DFT results

Within HSE06//r2SCAN+rVV10, the removal of one surface atom as SiI2(g) on I adsorbed on clean Si(100)-p(2×2) with tilted dimers, 5.1 atoms/nm² (A = 1.18 nm² per surface cell) (remark: not checked against measurements; an upper bound) is found to have a removal energy at the easiest site found, with any ligands taken from the surface of 4.94 eV. Within rev-vdW-DF2//r2SCAN+rVV10, the removal of one surface atom as NH3(g) on GaN(10-10), with one NH2 on each top Ga and one H on each top N, after adsorbing 1.0 HF per nm² (0.99 nm² cell) (remark: not checked against measurements; an upper bound) is found to have a removal energy at the easiest site found, with any ligands taken from the surface of 0.37 eV. Within rev-vdW-DF2//r2SCAN+rVV10, the removal of one surface atom as SiF4(g) on a-Si$_3$N$_4$ with F and NH in a rearranged structure, after HF adsorption at 0.9 per nm² (A = 1.16 nm² per surface cell) (remark: not checked against measurements; a rebuilt layer, which a real surface needn't reach; an upper bound; one patch of a glass that a learned potential made) is found to have a removal energy at the easiest site found, with any ligands taken from the surface of 6.33 eV. Within RPBE//r2SCAN+rVV10, the removal of one surface atom as WOF4(g) on (110) face of W carrying half a monolayer of O adatoms in threefold hollows with 2×1 periodicity, following adsorptive uptake of 3.5 F per nm² (A = 1.13 nm² per surface cell) (remark: not checked against measurements; an upper bound) is found to have a removal energy at the easiest site found, with any ligands taken from the surface of 3.89 eV. Within RPBE//r2SCAN+rVV10, the removal of one surface atom as AuI3(g) on initially clean Au(100) after adsorption of 8.9 I atoms per nm² (A = 1.34 nm² per surface cell) (remark: not checked against measurements; a rebuilt layer, which a real surface needn't reach; an upper bound) is found to have a removal energy at the easiest site found, with any ligands taken from the surface of 0.13 eV. Within r2SCAN+rVV10, the removal of one surface atom as Ti(g) on C54-TiSi$_2$(001), restructured from the clean surface, after adsorbing 3.8 S per nm² (A = 1.57 nm² per surface cell) (remark: not checked against measurements; a rebuilt layer, which a real surface needn't reach; an upper bound) is found to have a removal energy at the easiest site found, with any ligands taken from the surface of 6.38 eV. The removal of one surface atom as SiH(g) on 4H-SiC(11-20), clean before adsorbing 11.2 H nm⁻² (A = 1.07 nm² per surface cell) was studied in RPBE//r2SCAN+rVV10 (remark: not checked against measurements; an upper bound), where its removal energy at the easiest site found, with any ligands taken from the surface equals 8.36 eV. The removal of one surface atom as PdO(g) on initially clean Pd(111) after adsorption of 1.3 O atoms per nm² (A = 0.79 nm² per surface cell) was studied in RPBE//r2SCAN+rVV10 (remark: not checked against measurements; an upper bound; its electronic state is in doubt; r2SCAN+rVV10's magnetism here may be an artefact), where its removal energy at the easiest site found, with any ligands taken from the surface equals 4.63 eV.